| Formula | System | Functional | Remark | Mean change of the bond vectors well away from the dopants [Å] |
|---|---|---|---|---|
| a free-standing (101) film of 6 cation layers cut from tetragonal (P42/nmc) Hf0.5Zr0.5O2 | indexed on a 3.6 × 3.6 × 5.2 Å cell, Hf and Zr in alternate planes, bare, doped with 1 Si for Hf per 45 Å² cell, dopants in the outermost cation layer | r2SCAN+rVV10 | not checked against measurements; the doped film is only metastable | 0.03 |